Q: What does HSE06 give for Pr₂H₂I₃Br (P3m1) (remark: 4f levels left out)?
A: The calculated smallest direct gap is 4.03 eV, the calculated fundamental gap including spin–orbit effects is 3.67 eV and the calculated direct gap E_g,dir with spin-orbit coupling included is 3.87 eV.

Task: estimate the HSE06 result for C₂₄H₃₀Cl₂N₆Pd (P1̄).
Answer: calculated smallest direct gap 4.48 eV and calculated fundamental gap including spin–orbit effects 4.37 eV

Q: What does HSE06 give for C₄H₉N (P2₁/c)?
A: The calculated smallest direct gap is 5.63 eV and the calculated fundamental gap including spin–orbit effects is 5.63 eV.

Task: estimate the HSE06 result for C₄H₁₀ClF₂N (P2₁/c).
Answer: calculated smallest direct gap 7.30 eV and calculated fundamental gap including spin–orbit effects 7.24 eV

Task: estimate the r2SCAN+U result for ULaO₂Cl₂ (P4mm).
Answer: calculated smallest direct gap 1.37 eV and calculated fundamental gap including spin–orbit effects 0.98 eV

Task: estimate the r2SCAN result for TiSc₂Ag₂S₆ (P3̄1m).
Answer: calculated smallest direct gap 1.02 eV

Task: estimate the r2SCAN result for TlPaSiO5 (C2/c).
Answer: calculated smallest direct gap 2.76 eV and calculated fundamental gap including spin–orbit effects 2.64 eV

Task: estimate the HSE06 result for C₁₅H₁₄BrNO₄ (P1).
Answer: calculated smallest direct gap 5.62 eV and calculated fundamental gap including spin–orbit effects 5.61 eV

Task: estimate the HSE06 result for Bi₂AlLiK₂ (Ibam).
Answer: calculated smallest direct gap 1.24 eV, calculated fundamental gap including spin–orbit effects 0.63 eV and calculated direct gap E_g,dir with spin-orbit coupling included 0.63 eV

Task: estimate the HSE06 result for Ag₂AcBSe₄ (I222).
Answer: calculated smallest direct gap 0.88 eV, calculated fundamental gap including spin–orbit effects 0.88 eV and calculated direct gap E_g,dir with spin-orbit coupling included 0.88 eV

Q: What does HSE06 give for LuNaCs₂As₂ (Ibam)?
A: The calculated smallest direct gap is 2.33 eV and the calculated fundamental gap including spin–orbit effects is 1.95 eV.

Q: What does HSE06 give for pachnolite (NaCaAlF₆·H₂O)?
A: The calculated smallest direct gap is 9.08 eV and the calculated fundamental gap including spin–orbit effects is 9.08 eV.